First-principles data

According to PBEsol, a Zn_Sb center (site 4 of 4) in a sheet of Sb4SSeTe4 (1 out of 8) has a lattice parameter a of 4.103 Å, a b-axis length of 7.088 Å, a z_max − z_min of the atomic positions of 7.233 Å, a ⟨d⟩ from the doped site to its 6 NNs of 2.957 Å and a relative variation of the area per atom of -1.631 %.

According to r²SCAN, C substituting for N (site 1 of 3) in HfTi7N4 (Amm2) (1 in 8) has a lattice parameter a of 6.134 Å, a b-axis length of 7.000 Å, a unit-cell parameter c of 7.139 Å, a ⟨d⟩ from the doped site to its 6 NNs of 2.109 Å and an atomic volume change ΔΩ/Ω0 of 0.756 %.

According to r²SCAN, gamma-CuI (F-43m) has a lattice parameter a of 6.018 Å. Measurements on it find a = 6.04 Å (zincblende (B3), 298 K).

At the PBE level, a Bi_Si center (site 2 of 5) in Si5C4Ge (Cm) (1 out of 15) shows a lattice parameter a of 11.00 Å, a b-axis length of 3.249 Å, a unit-cell parameter c of 8.051 Å, a ⟨d⟩ from the doped site to its 3 NNs of 2.313 Å and an atomic volume change ΔΩ/Ω0 of 4.489 %.

According to LDA, a Zn_Al center in InAlO3 (R3c) (1 out of 8) has a lattice parameter a of 5.133 Å, a unit-cell parameter c of 13.33 Å, a ⟨d⟩ from the doped site to its 6 NNs of 2.043 Å and an atomic volume change ΔΩ/Ω0 of 1.811 %.

At the PBEsol level, Li substituting for Zn in ScZnInO4 (R3m) (25% Li) shows a lattice parameter a of 3.394 Å, a unit-cell parameter c of 26.26 Å, a ⟨d⟩ from the doped site to its 4 NNs of 2.077 Å and an atomic volume change ΔΩ/Ω0 of -0.261 %.

According to PBEsol, Mg2CdZnO4 (R-3m) has a lattice parameter a of 3.072 Å and a unit-cell parameter c of 30.38 Å.

At the PBE+D3(BJ) level, BaZrTe6 (Amm2) shows a lattice parameter a of 4.308 Å, a b-axis length of 4.324 Å, a unit-cell parameter c of 26.02 Å, a calculated density of 6.810 g/cm3, an average nearest-neighbor distance of 3.085 Å and a mean layer spacing of 13.01 Å.

According to r²SCAN, MgCdS2 (R3m) has a lattice parameter a of 4.080 Å, a unit-cell parameter c of 19.96 Å, a calculated density of 3.476 g/cm3, an average nearest-neighbor distance of 2.471 Å and a shortest interatomic distance of 2.442 Å.

According to LDA, ScGaAl2O6 (R3) has a lattice parameter a of 4.918 Å and a unit-cell parameter c of 13.38 Å.

At the PBEsol level, a S_Br center in Cs3Rb3Cl3IBr2 (Cmm2) (1 out of 6) shows a lattice parameter a of 5.785 Å, a b-axis length of 17.38 Å, a unit-cell parameter c of 8.313 Å, a ⟨d⟩ from the doped site to its 14 NNs of 3.813 Å and an atomic volume change ΔΩ/Ω0 of -0.654 %.

At the PBEsol level, a Zn_In center (4-fold site) in InTe (indium monotelluride) (I4/mcm) (Zn doping level: 25%) shows a lattice parameter a of 7.958 Å, a unit-cell parameter c of 7.010 Å, a ⟨d⟩ from the doped site to its 4 NNs of 2.686 Å and an atomic volume change ΔΩ/Ω0 of -8.705 %.